DFT results

Compound & System & Functional & Remark & Integrated spin magnetization in the atom's Voronoi volume [electrons] \\
\hline
c-Si & $\mathrm{B_{Si}}$–$\mathrm{S_{Si}}$ center, charge 0, spin 1/2, about C3v symmetry, nucleus: Si with 1 S at 2.33 Å and 3 Si at 2.34 to 2.37 Å, 4.37 Å from the atom with the most spin, mean of 3 alike & r2SCAN on HSE06 geometries & probably depends on the cell's size & 0.046 \\